* ScGaN2 (R-3m), (10-10) surface, 5.4 Å film: DFT (r2SCAN) surface energy σ 1.62 J m-2